CCSD(T)//ωB97X-D3(BJ) predicts that the gas-phase dissociative ionization e⁻ + Ir(allyl)(CO) → Ir(allyl) + CO⁺ + 2 e⁻ (remark: not checked against measurements) has a thermodynamic threshold energy at 0 K of 16.45 eV.
transition-state theory on rev-vdW-DF2//r2SCAN+rVV10 predicts that the reaction [C4H10O3P]* + Ru(tmm)(CO)3 → [C4H10O3P]Ru(tmm)(CO)2* + CO (Ru(tmm)(CO)3 = tricarbonyl(trimethylenemethane)ruthenium) at a full inhibitor layer of butylphosphonic acid (bound by BuPO3H2 → PC4H10O3* + ½ H2; 5.4 per nm²) on clean (111) surface of copper (10 Pa gas pressure, 1.48 nm² cell) (remark: not checked against measurements; from a constrained structure, not a true saddle; with estimated vibrations) has a base-10 logarithm of the unimolecular rate constant from the adsorbed state in s⁻¹ at 250 °C of -41.0.
DFT (r2SCAN) predicts that polar orthorhombic (Pca21) Hf0.5Zr0.5O2 with Al on 3.12% of the cation sites and Ta on 3.12% of the cation sites (stress-free, one quasi-random Hf15Zr15AlTaO64 cell, lowest unconstrained path found for polarization reversal in 32 formula units) (remark: not checked against measurements) has an energy barrier to polarisation reversal, ΔEb of 39.6 meV per formula unit.
rev-vdW-DF2 predicts that C-precovered Mo(110) (7.1 C per nm²) with adsorbed MoO2F (surface cell area 1.12 nm²) (remark: the surface itself rearranges; the layer has a lower arrangement that the search missed; the search may have missed a lower arrangement of the layer; may include a further rebuilding of the surface) has a nearest-neighbour distance from adsorbate Mo to surface Mo of 2.92 Å, a smallest bond length between O of the adsorbate and Mo of the surface of 1.84 Å, a d(Mo–F) in the adsorbate of 1.90 Å and a longest molybdenum-oxygen bond length in the adsorbate of 1.97 Å.
r2SCAN on r2SCAN+rVV10 geometries gives a Cl atom (in ClH2Si; bonded to Si) of the adsorbed product of the step Si-H* + SiH2Cl2 → Si-SiH2Cl* + HCl on Si0.5Ge0.5(100)-(2×1), with one H on each dimer atom (coverage 0.82 per nm²) (remark: one random arrangement of the alloy; the product may have lower forms) a ground-state Bader charge of Cl of -0.77 e, a Bader charge on Cl in the core-hole state, including the charge of the hole of 0.00 e and a gain in QTAIM electron population of the adsorbate due to the core hole (exaggerates the charge transfer) of 0.48.
HSE06 on r2SCAN geometries gives an O atom (neighbours Zn at 1.92 Å (which has 4 O), In at 2.06 Å (6 O), In at 2.13 Å (6 O), In at 2.23 Å (5 O); 3.37 Å from the defect) at an O vacancy holding one H (charge -1; as H on metal; the missing O was bonded to 1 In and 2 Ga; nearest metals Ga at 1.9 Å, In at 2.0 Å, Ga at 2.7 Å, Zn at 3.1 Å and Zn at 3.3 Å) in a-In–Ga–Zn–O with cation ratio In:Ga:Zn = 2:1:1 (remark: such values missed their lab check; a learned potential made the glass; it may ionize in a larger cell; metals trap two of the electrons, and in HSE06 such forms are almost never as stable as charge +1) a ¹⁷O quadrupole coupling constant (C_Q) of -1.77 MHz and an asymmetry parameter η of the electric field gradient tensor of 0.32.
r2SCAN + harmonic transition-state theory predicts that a Ge3≡Ge• dangling bond near the SiO2/Ge(001) interface (1.1 Å into the Ge from interface 2, total charge 0, reaction: Ge• + H2 → Ge-H + H) (remark: one path at one site in one model; a doubtful saddle; no saddle lies above both ends; only H's modes are counted; no tunnelling; not checked against measurements) has a kH/kD for the forward reaction at 125 °C of 2.9 and a kH/kD for the forward reaction at 400 °C of 1.9.
DD-RSH-CAM predicts that the point defect Mo(i) in wurtzite cadmium(II) sulfide (remark: a lower state may be missing; less sure for a partly filled d or f shell; this method missed its lab check) has a triple donor level (3+/2+) above Ev of 1.50 eV, a triple donor level (3+/2+) below Ec of 1.31 eV, a double donor level (2+/+) above Ev of 2.27 eV, a double donor level (2+/+) below Ec of 0.54 eV, a donor level (+/0) above Ev of 2.76 eV and a donor level (+/0) below Ec of 0.05 eV.
r2SCAN with HSE06 band edges + a polaron self-interaction correction predicts that the point defect Hf(Sc) in ScAl7N8 (space group #8) (ordered alloy, at the chemical-potential limit that minimizes the defect formation energy, μ_Hf = -3.52 eV and μ_Sc = -3.33 eV referenced to the elements) (remark: the host itself is unstable; the chemical potentials are unsure; not checked against measurements) has a formation energy at the VBM for charge state 0 of 2.44 eV.
hybrid DFT (HSE06) gives the point defect Os(i) in elemental silicon (energetically preferred configuration in each charge state) a formation energy change ΔE_form of the defect in charge state 0 for a -1.5% hydrostatic change in cell volume of 13 meV, a formation energy change ΔE_form of the defect in charge state 0 for a +1.5% hydrostatic change in cell volume of -11 meV, an E_f(ε) − E_f(0) for charge state q = 0, biaxial strain ε = -2% in the (001) plane, most favorable orientation of 8 meV, an E_f(ε) − E_f(0) for charge state q = 0, biaxial strain ε = +2% in the (001) plane, most favorable orientation of -30 meV, a formation enthalpy change of the defect in charge state 0 with uniaxial loading along [110] to -1% strain, preferred orientation of 3 meV and a formation enthalpy change of the defect in charge state 0 with uniaxial loading along [110] to +1% strain, preferred orientation of -7 meV.
scalar-relativistic CCSD(T) predicts that the isolated neutral Ti–Ti diatomic system (lowest-energy electronic solution found, head-on encounter, energy as ECM) (remark: not checked against measurements) has a classical turning point at 10 eV of 1.349 Å, a classical turning point at 30 eV of 1.158 Å, a classical turning point at 100 eV of 0.914 Å, a classical turning point at 300 eV of 0.696 Å, a classical turning point at 1000 eV of 0.4903 Å and a classical turning point at 3000 eV of 0.3282 Å.
harmonic transition-state theory on rev-vdW-DF2 gives the reaction Ir(CH2CHCHCH2)(Cp)* → Ir(CH2CHCCH2)(Cp)* + H* on Ir(211) (remark: this method missed its lab check on barriers; the barrier may be far too high, as the path may not begin at the reactant's lowest pose) a log₁₀ of the forward rate constant kf (s⁻¹) at 200 °C of 8.5, a log₁₀ of the forward rate constant kf (s⁻¹) at 300 °C of 9.4, a log₁₀ of the forward rate constant kf (s⁻¹) at 400 °C of 10.0, a log10 kb (s⁻¹ per site, unit coverages) at 300 °C of -2.5 and a base-10 logarithm of the reactive sticking coefficient at 300 °C of 0.0.
RPBE//r2SCAN+rVV10 predicts that the etch step *Nb + *F → NbF(g) (the Nb is an adatom, and takes F from the terrace) on Nb(110) with 0.8 F/nm² on the terrace (1.23 nm² surface cell) (remark: not checked against measurements; a higher saddle may lie on the way; the open-shell product is less sure) has a largest cumulative energy rise from any state to a later one on the reaction and desorption pathway of 4.41 eV.
BEEF-vdW on rescaled rev-vdW-DF2 geometries predicts that Sn in place of one Si atom in the top plane of the Ru/Si-terminated CsCl-type RuSi(110) surface (remark: the same calculation in rev-vdW-DF2 missed its lab check on pure metals) has a substitutional defect formation energy with chemical potentials from solid α-Sn and solid Si of -0.28 eV and an E_segr from a like site at 4.2 Å depth to this site (negative if exothermic) of -2.55 eV.
r2SCAN+rVV10 gives an ordinary bond between two C atoms close to where SiO2 meets the polar faces of 4H-SiC (interface model 4) (1.1 Å into the 4H-SiC from interface 1, the Si face, (0001), of 4H-SiC against SiO2, total charge 0, reaction: C-C + NH3 → C-NH2 + H-C) (remark: one path at one site in one model; not checked against measurements) a formation energy of the initial state from the neutral site and gas-phase NH3 of 0.18 eV, a transition-state energy relative to the isolated neutral site and gas-phase NH3 of 3.33 eV and a FS energy referenced to the separated reactants, neutral site and gas-phase NH3 of 1.54 eV.
transition-state theory on HSE06-D3(BJ)//r2SCAN+rVV10 predicts that the reaction O-H* + Ru(EtCp)2 → O-Ru(EtCp)* + EtCpH (Ru(EtCp)2 = bis(ethylcyclopentadienyl)ruthenium) at a full inhibitor layer of butylphosphonic acid (bound by BuPO3H2 + OH* → PC4H10O3* + H2O; 0.7 per nm²) on methylated a-SiO2 (SiOCH model) with 2.8 Si-CH3 and 1.4 OH per nm² (10 Pa gas pressure, 1.45 nm² cell) (remark: not checked against measurements; one patch of a glass that a learned potential made; the slab may have a lower form; with estimated vibrations) has a log10 of the site-normalized net reaction rate in s⁻¹ at 150 °C, with competing channels neglected of -24.0, a log10 of the site-normalized net reaction rate in s⁻¹ at 250 °C, with competing channels neglected of -18.9 and a log10 of the site-normalized net reaction rate in s⁻¹ at 350 °C, with competing channels neglected of -15.9.